At the r²SCAN level, Zn2Hg3BeSe6 [Cm, no. 8] (in the BeHg3Zn2S6 lattice) shows a nearest-neighbor distance averaged over all atoms of 2.341 angstrom and a Se-site bond distance averaged over the first neighbor shell of 2.433 angstrom.
According to GGA-PBEsol, TiSiC2 [R3m, no. 160] has a volume of 11.6 Å³/atom.
Experiment gives unstrained BN (hexagonal, P63/mmc) a band gap of 5.9 eV. According to DFT-LDA, h-BN [P63/mmc] (+2% biaxial strain in the (0001) plane, other dimensions held) has a computed band-gap energy of 3.17 eV.
At the GGA-PBEsol level, Ni4B3 [Pnma] (-1.6% biaxial strain in the (010) plane) shows a largest B–ligand distance in the first coordination shell of 2.318 angstrom and an εzz (z normal to the (010) plane) of 1.912 %.
According to r²SCAN, Cr3LiK2F12 [R-3m, no. 166] has a max. atomic spin moment ms of 2.860 Bohr magnetons.
At the GFN1-xTB (tight binding) level, ZrTi3O8 [C2/m] (-2% biaxial strain in the (001) plane) shows a volume of 9.6 Å³/atom.
At the GGA-PBE level, InAgAsCl [I212121, no. 24] (under biaxial strain of +2% in the (001) plane) shows a ΔE vs. the undeformed cell of 3.061 meV atom⁻¹ and a direction-averaged in-plane stress σip (positive for tension) of 0.876 GPa.
Experiment gives SnS2 (P-3m1) a smallest direct gap of 2.88 eV (CdI2 type, single crystal, forbidden direct transitions, optical absorption). According to LDA (VWN), berndtite (SnS2) [P-3m1, no. 164] has a computed direct band gap of 1.464 eV.
According to rigid-ion Morse (force field), ordered Ba0.5Ca0.5TiO3 [P4/mmm, no. 123] (P4/mmm chemical order, 67% hetero-pairs) has a volume of 12.1 Å³/atom.
According to GGA-PBE, Cd2SeSO8 [Amm2, no. 38] (under biaxial strain of +0.8% in the (001) plane) has a computed direct band gap of 2.197 eV.
According to EAM (force field), Re [P63/mmc] (+3% uniaxial strain along [0001]) has a lowest q = 0 optical phonon frequency ν_opt (minus sign if imaginary) of 84.40 cm^-1.
At the MACE-MPA-0 (machine-learned potential) level, WTaN2 [Pmm2, no. 25] shows a volume of 10.3 Å³/atom.
At the GGA-PBE level, TlAl3Mg10 [Cm, no. 8] shows a density of electronic states g(E) within roughly 0.4 eV on either side of the Fermi level of 0.380 states/eV per atom.
At the GGA-PBE level, ZrSi2CGe2 [P3m1, no. 156] shows a density of electronic states g(E) within roughly 0.2 eV on either side of the Fermi level of 0.464 states/eV per atom.
According to r²SCAN, ordered W0.5Mo0.5N [Imm2, no. 44] (under biaxial strain of +1.6% in the (010) plane) has a density of electronic states g(E) within roughly 0.2 eV on either side of the Fermi level of 0.397 states/eV per atom, a ΔE vs. the undeformed cell of 8.695 meV atom⁻¹ and a direction-averaged in-plane stress σip (positive for tension) of 8.829 GPa.
According to PET-OMat-S+D3(BJ) (machine-learned potential), SnCl4 [P2/c, no. 13] has a volume of 27.3 Å³/atom.